Calculations on ordered Na0.5Li0.5GaS2 (space group I-4) with DFT (LDA) (remark: doubtful: it includes the strain energy of another functional's geometry) yield a formation energy referenced to the I-42d phases of NaGaS2 and LiGaS2 of 15.83 meV per atom.